Calculated properties

Crystal & Symmetry & Functional & Result \\
\hline
orthorhombic La3Au4In4 & No. 71 & r²SCAN & volume per atom 24.7 Å3/atom \\
hexagonal NbN & No. 189 & r²SCAN & electric field gradient (EFG) V_zz at nitrogen nuclei -1.11 ×10²¹ V/m²; electric field gradient asymmetry η at the nitrogen nucleus 0.39; size of the N NMR quadrupolar coupling C_Q 0.547 MHz; position of the highest-frequency peak in the nitrogen NQR spectrum 0.463 MHz \\
Sc5Rh6Al & Immm & r²SCAN & wavelength of the reflectance dip 430 nm; reflectance at the local minimum of the reflection spectrum 31 % \\
rhombohedral Cu3O2 & No. 166 & r²SCAN & d(log moment)/d(log volume) 0.34; bulk modulus 54.8 GPa \\
smithite AgAsS2 & - & r²SCAN & energy separation ΔE to the next valence band 0.00 eV \\
γ-CaCl2·4H2O & - & r2SCAN + SOC & valence-band spin splitting 0.00 meV; spin-splitting coefficient α_VB 0.00 eV Å; spin splitting of the conduction band 0.00 meV; linear spin-splitting coefficient of the conduction band 0.00 eV Å \\
orthorhombic ZrVRu & No. 74 & r²SCAN & ω_p 3.97 eV; r.m.s. Fermi speed 3.62 ×10⁵ m/s; λ × ρ_0 11.6 ×10⁻¹⁶ Ω m²; smallest intraband plasma frequency 3.72 eV; largest intraband plasma frequency 4.34 eV; resistivity–mean free path product along the best axis 10.1 ×10⁻¹⁶ Ω m² \\
tetragonal Sc3In2Ga & No. 123 & r²SCAN & ω_p 3.60 eV; r.m.s. Fermi speed 4.25 ×10⁵ m/s; λ × ρ_0 18.0 ×10⁻¹⁶ Ω m²; smallest intraband plasma frequency 3.20 eV; largest intraband plasma frequency 3.78 eV; resistivity–mean free path product along the best axis 15.4 ×10⁻¹⁶ Ω m² \\